Simulation summary

MoGeSi (I4mm), (110) surface, 6.9 Å film; GGA-PBEsol; density of states within about 0.2 eV of the Fermi energy 0.708 states/eV per atom
In<sub>2</sub>Ga<sub>2</sub>Se<sub>3</sub>Te (Pm), free-standing 2D crystal, 2 layers; PBE+D3(BJ); cleavage energy 0.31 J/m2
YNbO4 (P2/c), (001) surface, 5.3 Å film; SCAN; conduction band minimum below the vacuum level 3.00 eV
HfSiSn2O8 (Immm); GGA-PBE; atomic volume 11.5 A^3/atom
TiVO<sub>4</sub> (Cmmm); GGA-PBEsol; density of states within about 0.4 eV of the Fermi energy 0.436 states/eV per atom; spin polarization around the Fermi energy 90.11 %; maximum site-projected spin moment 0.923 μ_B
ScCu<sub>2</sub>InO<sub>4</sub> (P-3m1), neutral In<sub>Cu</sub>, 32-atom cell, from the pure elements; SevenNet-l3i5 (machine-learned potential); E<sub>form</sub> 0.17 eV
Nb<sub>2</sub>RuPt(110) surface (P4/mmm), 6.0 Å film; GGA-PBEsol; E<sub>surf</sub> 2.61 J/m2
GeSb<sub>2</sub>SeTe<sub>3</sub>, neutral V<sub>Te</sub> (next to 3 Ge and 3 Sb) in a sheet, 28-atom cell; GGA-PBE (remark: doubtful); ionization potential 5.02 eV